Calculated properties

3C-SiC in F-43m, Zr on C's site, charge +2, Zr relaxed off the site, like an interstitial beside a vacancy, no free-carrier scattering, 1e20 defects/cm³ / HSE06 (partly with r²SCAN force constants) + T-matrix and Boltzmann transport (remark: the same calculation in r2SCAN missed its lab check on dopants that give free carriers; the defect's scattering is probably a little low; from a small supercell, whose images affect the defect strongly) / average phonon-defect scattering rate at 2 THz: 1.3 ns⁻¹ / average phonon-defect scattering rate at 3 THz: 9.7 ns⁻¹ / average phonon-defect scattering rate at 4 THz: 66 ns⁻¹ / average phonon-defect scattering rate at 6 THz: 440 ns⁻¹ / average phonon-defect scattering rate at 8 THz: 240 ns⁻¹ / average phonon-defect scattering rate at 12 THz: 210 ns⁻¹